compound	symmetry	functional	remark	excess enthalpy over a mechanical mixture of R3̄ Au₅CuSn₆ and R3̄ Ag₅CuSn₆ [meV/atom]
rhombohedral AgAu₄CuSn₆	R3	PET-OMAD-S (machine-learned potential)	doubtful: the cell and its end members may not have kept one structure	-0.708